Calculations on the (001) surface of CaRuO3 [Pnma] (7.9 Å film) with HSE06 (remark: doubtful: it includes the strain energy of another functional's geometry) yield a surface energy per unit area of 1.3 J m⁻².

With r2SCAN, we obtain for the (001) surface of Co2Ni3Al2 [C2/m] (11.2 Å film) (remark: doubtful: it includes the strain energy of another functional's geometry) a surface energy per unit area of 2.6 J m⁻².

Calculations on the MnCo (10-10) surface [P-3m1] (d_slab = 6.3 Å) with AM05 (remark: doubtful: it includes the strain energy of another functional's geometry) yield a surface energy per unit area of 3.4 J m⁻².

With r²SCAN+rVV10, we obtain for the TiCu3Al2 (10-10) surface [P6_3/mmc] (d_slab = 7.1 Å) a surface energy per unit area of 2.2 J m⁻².

Calculations on the half-Heusler ErNiSb (110) surface [F-43m] (d_slab = 8.8 Å) with PET-OMat-S (machine-learned potential) yield a surface energy per unit area of 1.2 J m⁻².

Calculations on the (110) surface of MgVO3 [Cmcm] (4.7 Å film) with LDA (remark: doubtful: it includes the strain energy of another functional's geometry) yield a surface energy per unit area of 1.5 J m⁻².

With HSE06, we obtain for the Ir4Zn5 (110) surface [I4/mmm] (d_slab = 16.9 Å) (remark: doubtful: it includes the strain energy of another functional's geometry) a surface energy per unit area of 2.4 J m⁻².

With HSE06, we obtain for the CoPdNi2 (100) surface [I-4m2] (d_slab = 3.6 Å) (remark: doubtful: it includes the strain energy of another functional's geometry) a surface energy per unit area of 1.5 J m⁻².